r²SCAN gives Y2AlSi (Pmc21) a single-crystal elastic constant C11 of 164 GPa, a single-crystal elastic constant C12 of 32.8 GPa, a single-crystal elastic constant C13 of 50.6 GPa, a single-crystal elastic constant C22 of 162 GPa, a single-crystal elastic constant C23 of 44.7 GPa and a single-crystal elastic constant C33 of 135 GPa. r²SCAN gives LaYCu2Ge2 (P-3m1) an imaginary part of the interband dielectric function at 3 eV of 11 and an imaginary part of the interband dielectric function at 5 eV of 9.3. r2SCAN+rVV10 gives AgPbBiSe3 (P21/m) a calculated Eg^dir (with SOC) of 0.78 eV. Experimentally, AgPbBiSe3 (cubic, Fm-3m) has a band gap of 0.48 eV. r²SCAN gives CrTh3N6 (Cmc21) a Cr 3d orbital occupancy per atom of 4.2, a centroid of the occupied Cr 3d PDOS (E_VBM = 0) of -3.50 eV, a Th 6d orbital occupancy per atom of 1.7, a centroid of the occupied Th 6d PDOS (E_VBM = 0) of -2.64 eV, a Th 5f orbital occupancy per atom of 0.7 and a centroid of the occupied Th 5f PDOS (E_VBM = 0) of -1.42 eV.